formula & system & method & remark & result \\
\hline
pristine W(110) & reaction CH3S* + H2O → MeSH + OH* at a full inhibitor layer of methanethiol (bound by MeSH → CH3S* + ½ H2; 8.1 per nm²), 1.48 nm² cell & RPBE//r2SCAN+rVV10 & r2SCAN+rVV10 missed its lab check on layers' densities and losses; other bonds change too; the gaseous product is hardly bound there & reaction energy (from the separated reactants to the adsorbed products) 1.96 eV \\
amorphous HfO2 with 6.7 OH per nm² & reaction HfCl4 → HfCl3* + Cl* at a full inhibitor layer of 1,2,4-triazole (bound by triazole + OH* → C2H2N3* + H2O; 4.2 per nm²), less one molecule per cell,, 1.19 nm² cell & rev-vdW-DF2//r2SCAN+rVV10 & not checked against measurements; one patch of a glass that a learned potential made & reaction energy (from the separated reactants to the adsorbed products) -1.23 eV \\
amorphous RuO$_2$ film on Ru(0001) bearing 3.8 OH/nm² (model of the native oxide on Ru) & reaction C5H7O2* + H2O → Hacac + OH* at a full inhibitor layer of acetylacetone (enol) (bound by Hacac + OH* → C5H7O2* + H2O; 2.5 per nm²), 1.57 nm² cell & r2SCAN+rVV10 & this method missed its lab check on layers' densities and losses; one patch of a glass that a learned potential made & reaction energy (from the separated reactants to the separated products) 0.62 eV; reaction energy (from the separated reactants to the separated products, with the surface annealed) 0.48 eV \\
pristine Pt(111) & reaction C4H10O3P* → C4H9O3P + H* at a full inhibitor layer of butylphosphonic acid (bound by BuPO3H2 → PC4H10O3* + ½ H2; 4.8 per nm²), 1.67 nm² cell & r2SCAN+rVV10 & this method missed its lab check on layers' densities and losses; other bonds change too; the reference surface relaxed to a lower form & reaction energy (to the separated products) 3.19 eV; desorption energy of the gaseous product 2.68 eV \\
w-CoO(0001) with a bridging OH density of 5.7 × 10¹⁴ cm⁻² (Co native oxide model) & reaction O-[C3H9Si]* + Ru(EtCp)2 → O-Ru(EtCp)* + [C3H9Si]EtCp (Ru(EtCp)2 = bis(ethylcyclopentadienyl)ruthenium) at a full inhibitor layer of (dimethylamino)trimethylsilane (bound by SiMe3(NMe2) + H* → SiC3H9* + C2H7N; 2.8 per nm²), less one molecule per cell,, 1.40 nm² cell & r2SCAN+rVV10 & not checked against measurements & reaction energy (from the separated reactants to the adsorbed products) 2.41 eV; reaction energy (from the separated reactants to the separated products) 3.06 eV \\
bare Ru(0001) & reaction C8H18O3P* + H2O → OctPO3H2 + OH* at a full inhibitor layer of octylphosphonic acid (bound by OctPO3H2 → PC8H18O3* + ½ H2; 5.7 per nm²), 1.57 nm² cell & r2SCAN+rVV10 & this method missed its lab check on layers' densities and losses; other bonds change too & reaction energy (from the separated reactants to the separated products) 2.16 eV \\
H-passivated Si(110) with a single H bonded to every outermost Si atom & reaction MoOCl4 → MoOCl3* + Cl* (opening one of the surface's Si-Si bonds), 1.25 nm² cell & rev-vdW-DF2//r2SCAN+rVV10 & not checked against measurements; a structure isn't fully relaxed; the path runs on past a lower product & reaction energy (from the separated reactants to the adsorbed products) 0.42 eV \\
α-cristobalite SiO$_2$(101) with 4.9 Q³ silanols per nm² & reaction O-H* + RuCp2 → O-Ru(C5H5)* + CpH (RuCp2 = bis(cyclopentadienyl)ruthenium), 1.63 nm² cell & ωB97M-V//r2SCAN+rVV10 & not checked against measurements & reaction energy (from the separated reactants to the adsorbed products) 0.61 eV; reaction energy (from the separated reactants to the separated products) 2.25 eV; desorption energy of the gaseous product 1.64 eV \\
clean TiN(100) & reaction [C7H6O]* + Ru(tmm)(CO)3 → [C7H6O]Ru(tmm)(CO)2* + CO (Ru(tmm)(CO)3 = tricarbonyl(trimethylenemethane)ruthenium) at a full inhibitor layer of benzaldehyde (bound by benzaldehyde → benzaldehyde*; 2.2 per nm²), 1.78 nm² cell & optB88-vdW//r2SCAN+rVV10 & not checked against measurements; other bonds change too & reaction energy (from the separated reactants to the separated products) 0.69 eV \\
bare TaN(100), cubic phase, distorted & reaction Mo(PhEt)2 → C16H19Mo* + H* (by C-H scission, on the surface's metal atoms; Mo(PhEt)2 = bis(ethylbenzene)molybdenum), 1.54 nm² cell & optB88-vdW//r2SCAN+rVV10 & not checked against measurements; a structure isn't fully relaxed; its electronic state is in doubt; the ideal slab's distortion is peculiar to this cell & reaction energy (from the separated reactants to the adsorbed products) -2.54 eV \\
amorphous Ta$_2$O$_5$ with 4.7 OH per 100 Å² of surface & reaction O-H* + Mo(MeCp)(CO)2(NO) → O-Mo(CO)2(NO)* + MeCpH (Mo(MeCp)(CO)2(NO) = dicarbonyl(methylcyclopentadienyl)(nitrosyl)molybdenum), 1.27 nm² cell & HSE06-D3(BJ)//r2SCAN+rVV10 & not checked against measurements; one patch of a glass that a learned potential made; the slab has a lower form & reaction energy (from the separated reactants to the separated products) -0.36 eV; reaction energy (from the separated reactants to the separated products, with the surface annealed) -0.68 eV \\
β-Si$_3$N$_4$(0001) with 6.0 Si-H/nm² and 6.0 NH/nm² & reaction N-H* + RuCp2 → N-Ru(C5H5)* + CpH (RuCp2 = bis(cyclopentadienyl)ruthenium), 1.50 nm² cell & r2SCAN+rVV10 & not checked against measurements; other bonds change too; the gaseous product is hardly bound there & reaction energy (from the separated reactants to the adsorbed products) 2.35 eV \\
(2×1) oxygen-covered Mo(110) surface (½ ML in threefold sites) & reaction Ru(EtCp)2 → C14H17Ru* + H* (by C-H scission, with the H going to the surface's O; Ru(EtCp)2 = bis(ethylcyclopentadienyl)ruthenium), 1.12 nm² cell & optB88-vdW//r2SCAN+rVV10 & not checked against measurements & reaction energy (from the separated reactants to the adsorbed products) -0.89 eV \\
bare Cu(111) & reaction SiMe2Cl2 → SiC2H6Cl* + Cl* (SiMe2Cl2 = dichlorodimethylsilane), 0.88 nm² cell & rev-vdW-DF2//r2SCAN+rVV10 & not checked against measurements & reaction energy (from the separated reactants to the adsorbed products) -0.73 eV \\
amorphous InGaZnO4 with 6.9 OH per nm² & reaction O-H* + Hf(NEtMe)4 → O-Hf(NEtMe)3* + HNEtMe (Hf(NEtMe)4 = tetrakis(ethylmethylamido)hafnium), 2.33 nm² cell & rev-vdW-DF2//r2SCAN+rVV10 & not checked against measurements; one patch of a glass that a learned potential made; the slab has a lower form & reaction energy (from the separated reactants to the separated products, with the surface annealed) -2.53 eV \\
amorphous Al$_2$O$_3$ with 7.2 OH per 100 Å² of surface & reaction O-[C3H9Si]* + InCp → O-In* + [C3H9Si]C5H5 (InCp = (cyclopentadienyl)indium) at a full inhibitor layer of (dimethylamino)trimethylsilane (bound by SiMe3(NMe2) + H* → SiC3H9* + C2H7N; 2.7 per nm²), 1.11 nm² cell & optB88-vdW//r2SCAN+rVV10 & not checked against measurements; one patch of a glass that a learned potential made; the slab has a lower form & reaction energy (from the separated reactants to the adsorbed products) 0.86 eV; reaction energy (from the separated reactants to the separated products) 1.78 eV \\
amorphous MoO3 with 4.1 OH per nm² (a model of molybdenum's native oxide), carrying the product of O-H* + MoO2(acac)2 → O-MoO2(acac)* + Hacac & reaction MoO2(acac)* + H2 → MoHO2* + Hacac, 1.46 nm² cell & r2SCAN+rVV10 & not checked against measurements; one patch of a glass that a learned potential made; the precursor's own reaction is doubtful & reaction energy (from the separated reactants to the separated products) 2.13 eV \\
a-WO$_3$ with 4.1 OH/nm² (W native oxide model) & reaction C5H13O3Si* + H2O → C5H14O3Si + OH* at a full inhibitor layer of trimethoxy(propyl)silane (bound by Si(nPr)(OMe)3 + H* → SiC5H13O2* + CH4O; 2.0 per nm²), 1.46 nm² cell & ωB97M-V//r2SCAN+rVV10 & r2SCAN+rVV10 missed its lab check on layers' densities and losses; one patch of a glass that a learned potential made & reaction energy (from the separated reactants to the adsorbed products) -0.06 eV; reaction energy (from the separated reactants to the separated products) 1.14 eV; desorption energy of the gaseous product 1.20 eV \\
AlN(0001), with NH2 on three in four of the top Al atoms and NH3 on the rest, carrying the product of N-H* + MoO2Br2 → N-MoO2Br* + HBr & reaction MoO2Br* + H2 → MoHO2* + HBr, 1.00 nm² cell & rev-vdW-DF2//r2SCAN+rVV10 & not checked against measurements; the adsorbed by-product has given its proton to another atom; the polar slab has an unscreened field; the precursor's own reaction is doubtful & reaction energy (from the separated reactants to the adsorbed products) 1.05 eV; desorption energy of the gaseous product 0.39 eV \\
hydroxylated monoclinic ZrO$_2$($\bar{1}$11) facet bearing 4.5 bridging OH groups per square nanometer & reaction [C4H9S]* + Zr(NMe2)4 → NMe2* + [C4H9S]Zr(NMe2)3 (Zr(NMe2)4 = tetrakis(dimethylamido)zirconium) at a full inhibitor layer of butanethiol (bound by BuSH + OH* → C4H9S* + H2O; 3.0 per nm²), less one molecule per cell,, 1.33 nm² cell & ωB97M-V//r2SCAN+rVV10 & not checked against measurements & reaction energy (from the separated reactants to the separated products) 0.60 eV \\
Si0.5Ge0.5(100), with OH on each dimer's Si and H on its Ge, on alternate sides of the row & reaction O-H* + Hf(NMe2)4 → O-Hf(NMe2)3* + HNMe2 (Hf(NMe2)4 = tetrakis(dimethylamido)hafnium) at a full inhibitor layer of (dimethylamino)trimethylsilane (bound by SiMe3(NMe2) + H* → SiC3H9* + C2H7N; 3.3 per nm²), less one molecule per cell,, 1.22 nm² cell & r2SCAN+rVV10 & not checked against measurements; one random arrangement of the alloy & reaction energy (from the separated reactants to the adsorbed products) -1.24 eV; reaction energy (from the separated reactants to the separated products) -1.31 eV \\
pristine Co(0001) & reaction CoCp(CO)2 → Co(CO)2* + C5H5* (CoCp(CO)2 = dicarbonyl(cyclopentadienyl)cobalt) at a full inhibitor layer of (dimethylamino)trimethylsilane (bound by SiMe3(NMe2) → SiC5H14N* + ½ H2; 2.0 per nm²), 1.47 nm² cell & optB88-vdW//r2SCAN+rVV10 & not checked against measurements; other bonds change too; the inhibitors move aside, over an unknown barrier & reaction energy (from the separated reactants to the adsorbed products) -1.01 eV \\
hydroxylated rutile SnO$_2$(110) (4.7 terminal and 4.7 bridging OH per nm²) & reaction O-H* + HfCl4 → O-HfCl3* + HCl at a full inhibitor layer of (dimethylamino)trimethylsilane (bound by SiMe3(NMe2) + H* → SiC3H9* + C2H7N; 2.3 per nm²), less one molecule per cell,, 1.29 nm² cell & rev-vdW-DF2//r2SCAN+rVV10 & not checked against measurements; sensitive to the slab's thickness & reaction energy (from the separated reactants to the adsorbed products) -0.78 eV; reaction energy (from the separated reactants to the separated products) -0.66 eV \\
a-Si$_2$N$_2$O with NH$_2$, OH and NH surface densities of 1.7, 3.4 and 3.4 nm⁻² & reaction N-H* + Ru(EtCp)2 → N-Ru(EtCp)* + EtCpH (Ru(EtCp)2 = bis(ethylcyclopentadienyl)ruthenium) at a full inhibitor layer of (dimethylamino)trimethylsilane (bound by SiMe3(NMe2) + H* → SiC3H9* + C2H7N; 2.5 per nm²), 1.18 nm² cell & HSE06-D3(BJ)//r2SCAN+rVV10 & not checked against measurements; its edge-sharing tetrahedra may be unusually reactive; one patch of a glass that a learned potential made; the slab has a lower form & reaction energy (from the separated reactants to the adsorbed products) 2.55 eV; reaction energy (from the separated reactants to the separated products) 2.89 eV \\